Simulation summary

Task: estimate the PBEsol+DMFT result for a neutral missing oxygen atom (next to 2 Rh and 1 Te) in monoclinic MnO₈Rh₂Te [P2/m] (24 atoms per supercell).
Answer: largest long-lived d-shell local moment in the paramagnetic state 2.965 Bohr magnetons and largest instantaneous d-electron local moment 3.144 Bohr magnetons

Q: What does r2SCAN meta-GGA give for V substituting for Fe (8-fold site) in Fe5Si3 [P63/mcm] (1 in 20)?
A: The unit-cell edge length a is 6.733 Å, the unit-cell parameter c is 4.691 Å, the ⟨d⟩ from the doped site to its 8 NNs is 2.414 Å and the relative change in mean atomic volume is 1.485 %.

Task: estimate the HISS result for Fe3N2 [Pnma].
Answer: maximum local spin moment 3.351 Bohr magnetons

Q: What does vdW-DF2 give for Ta substituting for Nb in NbPtSi [Pnma] (1 in 8)?
A: The DOS within ~0.4 eV of EF is 0.609 states/eV per atom.

Task: estimate the PBEsol+DMFT result for nickel-site zinc in delta-Al₃Ni₂ (1 out of 12).
Answer: largest long-lived d-shell local moment in the paramagnetic state 0.032 Bohr magnetons and largest instantaneous d-electron local moment 0.937 Bohr magnetons

Task: estimate the GGA-PBEsol result for the neutral hydrogen interstitial in monoclinic Sc₃Se₂Si [C2/c] (vs. pure elements, 36 atoms/cell).
Answer: E_f 0.23 eV

Task: estimate the HSE06 hybrid DFT result for a neutral missing indium atom (site 1 of 5) in monoclinic GaIn₅P₂Sb₄ [Cm] (vs. pure elements, 24 atoms/cell) (remark: doubtful: it includes the strain energy of another functional's geometry).
Answer: E_f 2.93 eV

Q: What does HSE06 hybrid DFT give for germanium-site iridium (site 5 of 6) in monoclinic GeS₂ [Pc] (1 out of 12)?
A: The calculated energy of the lowest unoccupied state relative to the highest occupied state is 1.270 eV, the net spin magnetization integrated over the cell is 1 Bohr magnetons and the maximum local spin moment is 0.416 Bohr magnetons.

Q: What does GGA-PBEsol give for HgGeSe [Pmn21]?
A: The E_f is -0.10 eV per atom.

Task: estimate the HSE06+D3 result for monoclinic BaI₆S₃Sr₅ [Cm].
Answer: ρ 4.107 g cm⁻³, average nearest-neighbor distance 3.148 Å, unit-cell edge length a 7.840 Å, cell length b 13.58 Å, unit-cell parameter c 11.19 Å and lattice angle β of the conventional cell 103.5 degrees

Q: What does HISS give for the (110) face of orthorhombic CMo₂ (11.1 Å thick film)?
A: The DOS within ~0.2 eV of EF is 0.406 states/eV per atom.

Q: What does SOGGA give for a neutral missing sulfur atom (site 2 of 5) in orthorhombic Pb₇S₅SeTe [Imm2] (vs. pure elements, 28 atoms/cell) (remark: doubtful: it includes the strain energy of another functional's geometry)?
A: The E_f is 2.23 eV.